Computed values

Boltzmann equation in r2SCAN predicts that EuTa2WS6 (P-6) (temperature: 300) has a mode-averaged phonon linewidth normalized by frequency at room temperature with the r2SCAN meta-GGA of 0.3 % and an off-diagonal share of the lattice thermal conductivity at room temperature from r2SCAN Boltzmann transport of 0.53 %.

Boltzmann equation in r2SCAN gives cubic palladium(II) fluoride (Pa-3, #205) (temperature: 300) a mode-averaged phonon linewidth normalized by frequency at room temperature with the r2SCAN meta-GGA of 1.2 %.